Simulation summary

RPBE run on Zr4Al3 in P6/mmm, no. 191, point defect Zr_{i} (remark: the same calculation in r2SCAN missed its lab check on diffusion in compounds; its lowest form is Zr on Al's site plus Al interstitial; a lower path may exist) finished: migration barrier (in the basal plane) = 0.47 eV, activation energy of diffusion, formation plus migration (in the basal plane, stoichiometric crystal at 300 °C) = 5.03 eV, migration barrier counted from the lowest metastable state on its path (in the basal plane) = 0.13 eV, migration barrier (along c) = 0.81 eV, activation energy of diffusion, formation plus migration (along c, stoichiometric crystal at 300 °C) = 5.36 eV, migration barrier counted from the lowest metastable state on its path (along c) = 0.68 eV
r²SCAN+rVV10 run on (001) surface of CuCl2, top Cu atom (originally bonded to 4 Cl) carrying 2 OCH3 (the surface has 2 Cl fewer), 1.67 nm² cell (remark: a lower magnetic state may exist; a state may be metastable) finished: Bader charge of the Cu atom = 1.10 e, total Bader charge of the ligands = -1.04 e, outward displacement of the Cu atom = 0.30 Å, length of the Cu atom's shortest bond to the surface = 2.30 Å, number of the Cu atom's remaining bonds to the surface = 2
RPBE run on lone Au ad-atom on Ir(111) (remark: the same calculation in r2SCAN+rVV10 missed its lab check on barriers) finished: hopping diffusion barrier in the easiest direction = 0.136 eV
r²SCAN-D4//ωB97X-D3(BJ) run on VOCl3 + H2O → V(OH)2Cl3 (addition, gas phase) (remark: not checked against measurements) finished: reaction enthalpy at 298 K = 49.3 kJ/mol